{"compound": "elementary step Al(C2H5)2Br* → Al(C2H5)2* + Br* at the Al/Sc-terminated (111) surface of Al3Sc", "method": "RPBE//rev-vdW-DF2", "remark": "an earlier saddle may be higher; no saddle was found on the path", "energy of the highest point on the proposed path relative to the adsorbed reactant [eV]": 0.01, "Ea,app along the proposed path (gas-phase reactant as reference) [eV]": -0.51}
{"compound": "amorphous SiOCN network in which 11% of the atoms are hydrogen (simulation cell Si40O40N18C10H14)", "system": "one Kr atom, lowest-energy interstitial site of one cell, centre 2.87 Å from the nearest pristine host atom, shortest contact with the host Kr···H 2.81 Å, static configuration", "method": "r2SCAN+rVV10", "remark": "the glass is a bond-switching model", "highest harmonic normal-mode frequency of the gas species with the glass network fixed [cm^-1]": 40, "2nd largest harmonic wavenumber of the guest species with the host immobilized [cm^-1]": 30, "3rd highest harmonic normal-mode frequency of the gas species with the glass network fixed [cm^-1]": 20}
{"compound": "cyclo[C(CHCH2)CHCHCHCH]* on Ru/Si-terminated CsCl-type RuSi(110)", "method": "RPBE//rev-vdW-DF2", "remark": "the same calculation in rev-vdW-DF2 missed its lab check", "ΔE_form (ref. CH4(g) and H2(g)) [eV]": 9.43}
{"compound": "wurtzite Al0.67Sc0.33N with Ga on 8.33% of the cation sites", "system": "(0001) film at +2% biaxial strain, one quasi-random Al28Sc16Ga4N48 cell, lowest unconstrained path found for polarization reversal in 48 formula units", "method": "LDA", "remark": "not checked against measurements", "polarization switching barrier [meV per formula unit]": 53.0}
{"compound": "Si(100)(2×1) with 0.5 ML NH2 and 0.5 ML H paired on each dimer, with NH2 confined to one side of the row", "system": "surface N atom (bonded to 3 H and Si; donating an H bond to Cl, donating an H bond to N; 0.1 Å below the adsorbate-free surface's top heavy atom) beside reacted Cl2 (split into Cl (on Si) and Cl (with no bond to the surface)), coverage 0.85 × 10¹⁴ cm⁻²", "method": "r2SCAN on r2SCAN+rVV10 geometries", "remark": "other products may be lower", "Bader atomic charge q(N) in the electronic ground state [e]": -1.51, "Bader atomic charge q(N) in the core-hole final state, hole charge counted [e]": -1.50}
{"compound": "CHOH* → CH* + OH* on Si-terminated PtSi(011) (b < a < c)", "method": "RPBE//rev-vdW-DF2", "remark": "not checked against measurements; the surface itself rearranges", "reaction energy for separately adsorbed reactants and products [eV]": -0.95}
{"compound": "monoclinic Ca2Pt2Ge", "space_group": "C2/c, #15", "system": "crystal structure from r²SCAN, cell edges b, c, a in order of increasing length", "method": "r2SCAN", "resistivity-mean free path product ρλ in the constant-λ approximation (from the orientationally averaged conductivity) [×10⁻¹⁶ Ω m²]": 19.5}
{"compound": "atomic Cl adsorbed on hydroxylated β-Ga2O3(010), with 5.8 terminal OH and 5.8 bridging OH per nm²", "system": "coverage of 0.73 × 10¹⁴ cm⁻²", "method": "RPBE-D3//r2SCAN+rVV10", "remark": "not checked against measurements", "Ead (negative values indicate attraction to the surface) [eV]": -0.82, "adsorption energy using one-half the total energy of free Cl2 as the zero [eV]": 0.47}
{"compound": "free film of θ (C2/m) Al2O3", "system": "bare, from bulk and surface energies alone", "method": "r2SCAN on r2SCAN+rVV10 geometries", "remark": "the same calculation in r2SCAN+rVV10 missed its lab check", "thickness below which it is more stable than the α (corundum, R-3c) phase (at that phase's density) [nm]": 5.4}
{"compound": "single Mo atom adsorbed on Cu(111) at a biaxial strain of −1.5%", "method": "r2SCAN+rVV10", "remark": "not checked against measurements", "lowest hopping diffusion barrier [eV]": 0.019}
{"compound": "isolated H⁰–Ni⁰ atom pair", "system": "lowest electronic state found, relative to the separated-atom limit", "method": "scalar-relativistic LDA", "remark": "not checked against measurements", "interaction energy ΔE_int at 0.05 Å [eV]": 5569.7, "interaction energy ΔE_int at 0.07 Å [eV]": 3513.6, "interaction energy ΔE_int at 0.1 Å [eV]": 2073.1, "interaction energy ΔE_int at 0.125 Å [eV]": 1458.5, "interaction energy ΔE_int at 0.15 Å [eV]": 1076.9, "interaction energy ΔE_int at 0.2 Å [eV]": 635.5}
{"compound": "bare (100) face of TiN", "system": "MoOF4 adsorbed on a full inhibitor layer of butanethiol (bound by BuSH → C4H9S* + ½ H2; 5.6 per nm²), less one molecule per cell,, cell footprint 1.78 nm²", "method": "r2SCAN+rVV10", "remark": "not checked against measurements; it binds more strongly between the inhibitors; the adsorbed precursor is ionized, so this holds only at about one per cell; the reference layer relaxed to a lower form", "energy change on adsorption of the intact molecule (negative if bound) [eV]": -0.89}
{"compound": "β-Si3N4(0001) with 6.0 NH2 and 6.0 NH per nm²", "system": "C atom (in C6H16HfN2; bonded to 3 H and C; one of 2 alike) of the adsorbed product of the step N-H* + N-Hf(NEtMe)3* → (N)2Hf(NEtMe)2* + HNEtMe (earlier: Hf(NEtMe)4 binds at N-H and loses NEtMe as HNEtMe), coverage 0.67 per nm²", "method": "r2SCAN on r2SCAN+rVV10 geometries", "remark": "the product may have lower forms", "Bader atomic charge q(C) in the electronic ground state [e]": 0.01, "Bader atomic charge q(C) in the core-hole final state, hole charge counted [e]": -1.10, "Bader electrons gained by the adsorbate upon core-hole creation (overestimates the charge transfer)": 0.10, "max–min spread in initial-state C 1s chemical shifts among like atoms [eV]": 0.12}
{"compound": "densified amorphous SiO2", "system": "one CH4 molecule, at one cell's bottleneck, in a ring of 7 Si and 7 O atoms, centred 1.84 Å from the nearest atom of the undisturbed glass, closest contact H to O 1.82 Å", "method": "r2SCAN on r2SCAN+rVV10 geometries", "remark": "not checked against measurements; the glass is a bond-switching model", "Ea for permeation (highest transition state on the easiest route through the glass vs. the free gas) [eV]": 3.25, "activation energy for diffusion, from the most stable site to the top of the easiest path through the glass [eV]": 2.89}
{"compound": "F-decorated coherent Ir(111)/Ru(0001) interface", "system": "area per solute 0.77 nm², surface cell ratio 1:1, relative rotation 0°, residual Ru strain 0.5% / 0.5%", "method": "PBEsol", "remark": "the same calculation in r2SCAN missed its lab check; an idealized interface, with no sites tried inside the Ru; the conductor would break within itself first", "change in ideal work of separation per segregant atom, Rice-Wang thermodynamic model, segregant on the Ru fracture surface (negative if embrittling) [eV]": -4.84}
{"compound": "polar orthorhombic (Pca21) HfO2 with Be on 3.12% of the cation sites and compensating vacancies on 1.56% of the O sites", "system": "(001) film at -2% biaxial strain, one quasi-random Hf31BeO63 cell", "method": "r2SCAN", "remark": "not checked against measurements", "calculated band-gap energy (counting any defect levels) [eV]": 4.34}